First-principles data

TaNbN (P3m1); AM05 (remark: doubtful: it includes the strain energy of another functional's geometry); formation energy: -1.03 eV/atom
Janus PtSSe, nanosheet, layer number N = 1; DFT-LDA (remark: doubtful: it includes the strain energy of another functional's geometry); formation energy: -0.37 eV/atom
SrHfTe₆ (Amm2), nanosheet, layer number N = 1; r2SCAN+D3(BJ)-ATM (remark: doubtful: it includes the strain energy of another functional's geometry); formation energy: -0.68 eV/atom
Cu₂ZnSnSSe₃ (P1); DFT-LDA (remark: doubtful: it includes the strain energy of another functional's geometry); formation energy: -0.41 eV/atom